When tetrakis(ethylmethylamido)hafnium adsorbed on a full inhibitor layer of trimethoxy(propyl)silane (bound by Si(nPr)(OMe)3 + H* → SiC5H13O2* + CH4O; 2.8 per nm²), less one molecule per cell, on amorphous SiO₂ film surface with an areal OH density of 4.1/nm² (1.45 nm² slab cell, gas phase at 10 Pa) is calculated with transition-state theory on optB88-vdW//r²SCAN+rVV10 (remark: not checked against measurements; crowded by its periodic images; one patch of a glass that a learned potential made; the slab has a lower form; with estimated vibrations), the log10 of the equilibrium fractional coverage by the intact molecule, ignoring reactions (250 °C) is -1.7.

When HfCl4 adsorbed on a full inhibitor layer of acetylacetone (enol) (bound by Hacac → C5H7O2* + ½ H2; 2.7 per nm²) on bare W(110) (1.48 nm² cell, gas at 10 Pa) is calculated with transition-state theory on r²SCAN+rVV10 (remark: not checked against measurements; with estimated vibrations), the log10 of the equilibrium fractional coverage by the intact molecule, ignoring reactions (250 °C) is -9.5.